First-principles data

ZrSnO4 (space group Cmmm), temperature: 300; r²SCAN; lattice thermal conductivity along c at 300 K by the Boltzmann equation in r2SCAN 39.34 W/(m K)
Ag2AlO2 (space group R-3m); r²SCAN; least plasma energy over polarisations 1.14 eV; ratio of the second-greatest to the greatest of the three principal plasma energies 1; share of sunlight that a flat surface absorbs 59 %; transmittance of daylight through a film 10 nm thick 72 %; plasmonic quality −ε1/ε2 at 633 nm 0.00; reflectance at 633 nm 14 %
MgAl4Te7 (space group P1), (01-1) surface; r²SCAN; surface energy 0.33 J/m2
orthorhombic ZnAl2GeSb4 (space group Pmn2_1, #31); r2SCAN+rVV10; volume 28.6 Å³/atom